Calculations on a free-standing 2D crystal of GeSc2Te4 (uniaxially strained by +2.4% along a shortest lattice vector, transverse dimensions unchanged) with HSE06 hybrid DFT yield a calculated electronic band gap of 1.4 eV.